one additional Al atom in normal-density a-SiO2 (bond-switching model), Fermi energy at midgap by DD-PBE0 on r²SCAN geometries (remark: not checked against measurements; the glass is a bond-switching model) → energetically favoured charge state 1 e
one additional Mg atom in normal-density a-SiO2 (bond-switching model), Fermi energy at midgap by PBEsol on r²SCAN geometries (remark: not checked against measurements; the glass is a bond-switching model) → energetically favoured charge state 2 e
Ge in Fd-3m, interstitial H at the perfect screw dislocation, Burgers vector 1/2⟨110⟩, line along ⟨110⟩, core structure: glide set, reconstructed with a double period, one defect per 16.1 Å of line by HSE06 on r²SCAN geometries (remark: not checked against measurements; an electronic state is unsure) → thermodynamically stable defect charge state at the core, E_F at 48% of the band gap above the VBM 0.00 e, thermodynamically stable defect charge state in bulk, E_F at 48% of the band gap above the VBM 1 e, +1/0 charge-state transition energy at the dislocation core, referenced to the bulk valence band edge 0.28 eV, 0/-1 charge-state transition energy at the dislocation core, referenced to the bulk valence band edge 0.38 eV, bulk defect level (+1/-1) above E_v 0.47 eV
Si in Fd-3m, Fe on Si's site at the perfect screw dislocation, Burgers vector 1/2⟨110⟩, line along ⟨110⟩, core structure: glide set, reconstructed with a double period, one defect per 15.4 Å of line by HSE06 on r²SCAN geometries (remark: not checked against measurements) → ground-state charge of the core-segregated defect with E_F at the middle of the band gap 0.00 e, ground-state charge of the defect in bulk material away from the dislocation, E_F at the middle of the band gap -1 e, 0/-1 charge-state transition energy at the dislocation core, referenced to the bulk valence band edge 0.80 eV, bulk defect level (+1/0) above E_v 0.11 eV, bulk defect level (0/-1) above E_v 0.40 eV
extra Ru atom in hydrogenated amorphous silicon carbide (SiC:H) with 42% H, Fermi energy at midgap by PBEsol on r²SCAN geometries (remark: not checked against measurements; the glass is a bond-switching model) → energetically favoured charge state 0.00 e
excess Rh atom in non-crystalline HfSiO4, Fermi energy at midgap by r²SCAN (remark: not checked against measurements; a learned potential made the glass) → energetically favoured charge state 1 e
GaN in No. 186, Ga-site Fe at an a+c mixed threading dislocation (TMD), b = 1/3⟨11-23⟩, line direction [0001], slip plane (1-100), lowest-energy core found, one defect every 10.4 Å along the line by HSE06 on r²SCAN geometries (remark: not checked against measurements) → ground-state charge of the core-segregated defect with E_F at the middle of the band gap 0.00 e, ground-state charge of the defect in bulk material away from the dislocation, E_F at the middle of the band gap 0.00 e, +1/0 charge-state transition energy at the dislocation core, referenced to the bulk valence band edge 1.09 eV, 0/-1 charge-state transition energy at the dislocation core, referenced to the bulk valence band edge 2.04 eV, bulk defect level (0/-1) above E_v 2.73 eV
one additional Cu atom in an amorphous borosilicate network with four B atoms per 15 Si atoms, Fermi energy at midgap by r²SCAN+rVV10 on r²SCAN geometries (remark: not checked against measurements; the glass is a bond-switching model) → energetically favoured charge state 1 e
excess Al atom in non-crystalline Nb2O5, Fermi energy at midgap by DD-PBE0 on r²SCAN geometries (remark: not checked against measurements; a learned potential made the glass) → energetically favoured charge state 3 e
excess Ru atom in non-crystalline Ta3N5, Fermi energy at midgap by r²SCAN (remark: not checked against measurements; a learned potential made the glass) → energetically favoured charge state 2 e
excess K atom in non-crystalline ZrSiO4, Fermi energy at midgap by PBEsol on r²SCAN geometries (remark: not checked against measurements; a learned potential made the glass) → energetically favoured charge state 1 e
Cs_i in a-SiCN:H ([H] = 39 at.%), Fermi energy at midgap by PBEsol on r²SCAN geometries (remark: not checked against measurements; the glass is a bond-switching model) → energetically favoured charge state 1 e
an extra Zn atom in amorphous AlN, Fermi level at mid-gap by HSE06 on r²SCAN geometries (remark: not checked against measurements; a learned potential made the glass; no lower charge was tried) → energetically favoured charge state 2 e
excess Ni atom in non-crystalline SiO2, Fermi energy at midgap by r²SCAN (remark: not checked against measurements; a learned potential made the glass) → energetically favoured charge state 1 e
excess La atom in non-crystalline TiO2, Fermi energy at midgap by r²SCAN+rVV10 on r²SCAN geometries (remark: not checked against measurements; a learned potential made the glass) → energetically favoured charge state 3 e
an extra Mg atom in densified amorphous SiO2, Fermi level at mid-gap by DD-PBE0 on r²SCAN geometries (remark: not checked against measurements; the glass is a bond-switching model) → energetically favoured charge state 2 e
SiC in No. 186, Ti_Si at the Si core of the Frank partial bounding an intrinsic stacking fault, 4H, 1/4[0001] Burgers vector, ⟨11-20⟩ line, (0001) fault, lowest core configuration found, one defect per 12.3 Å of dislocation line by HSE06 on r²SCAN geometries (remark: not checked against measurements) → ground-state charge of the core-segregated defect with E_F at the middle of the band gap 0.00 e, ground-state charge of the defect in bulk material away from the dislocation, E_F at the middle of the band gap 0.00 e, +2/+1 charge-state transition energy at the dislocation core, referenced to the bulk valence band edge 0.65 eV, +1/0 charge-state transition energy at the dislocation core, referenced to the bulk valence band edge 0.98 eV, bulk defect level (0/-1) above E_v 3.00 eV
excess K atom in non-crystalline AlN, Fermi energy at midgap by r²SCAN (remark: not checked against measurements; a learned potential made the glass) → energetically favoured charge state 1 e
an extra K atom in amorphous In2O3, Fermi level at mid-gap by PBEsol on r²SCAN geometries (remark: not checked against measurements; a learned potential made the glass) → energetically favoured charge state 1 e
Ca_i in a-SiCN:H ([H] = 39 at.%), Fermi energy at midgap by r²SCAN+rVV10 on r²SCAN geometries (remark: not checked against measurements; the glass is a bond-switching model; no lower charge was tried) → energetically favoured charge state 0.00 e
excess Cu atom in non-crystalline GeO2, Fermi energy at midgap by HSE06 on r²SCAN geometries (remark: not checked against measurements; a learned potential made the glass) → energetically favoured charge state 1 e
excess Li atom in non-crystalline Zr2Al2O7, Fermi energy at midgap by r²SCAN+rVV10 on r²SCAN geometries (remark: not checked against measurements; a learned potential made the glass) → energetically favoured charge state 1 e
an extra Mo atom in amorphous silicon oxycarbide with 9% C and no H, Fermi level at mid-gap by r²SCAN (remark: not checked against measurements; the glass is a bond-switching model; no lower charge was tried) → energetically favoured charge state 0.00 e
an extra K atom in amorphous LaAlO3, Fermi level at mid-gap by r²SCAN+rVV10 on r²SCAN geometries (remark: not checked against measurements; a learned potential made the glass) → energetically favoured charge state 1 e
excess Li atom in non-crystalline Si4O5N2, Fermi energy at midgap by r²SCAN+rVV10 on r²SCAN geometries (remark: not checked against measurements; a learned potential made the glass) → energetically favoured charge state 1 e
an extra Na atom in organosilicate glass (SiCOH) with two methyl groups to three Si, Fermi level at mid-gap by HSE06 on r²SCAN geometries (remark: not checked against measurements; the glass is a bond-switching model) → energetically favoured charge state 1 e
interstitially incorporated K in H-containing amorphous SiOCN (11% H), Fermi energy at midgap by r²SCAN (remark: not checked against measurements; the glass is a bond-switching model) → energetically favoured charge state 1 e
one excess Cu atom in amorphous carbon hydrogenated to 36 at.% H, Fermi energy at midgap by r²SCAN (remark: not checked against measurements; the glass is a bond-switching model) → energetically favoured charge state 0.00 e
antimony interstitial in hydrogenated silicon nitride glass (SiN:H), 20 at.% hydrogen, Fermi energy at midgap by DD-PBE0 on r²SCAN geometries (remark: not checked against measurements; the glass is a bond-switching model; no lower charge was tried) → energetically favoured charge state 0.00 e
excess Sn atom in non-crystalline SiO2, Fermi energy at midgap by DD-PBE0 on r²SCAN geometries (remark: not checked against measurements; a learned potential made the glass) → energetically favoured charge state 1 e
an extra Mg atom in amorphous AlN, Fermi level at mid-gap by PBEsol on r²SCAN geometries (remark: not checked against measurements; a learned potential made the glass) → energetically favoured charge state 2 e
excess Cu atom in non-crystalline La2Si2O7, Fermi energy at midgap by DD-PBE0 on r²SCAN geometries (remark: not checked against measurements; a learned potential made the glass) → energetically favoured charge state 1 e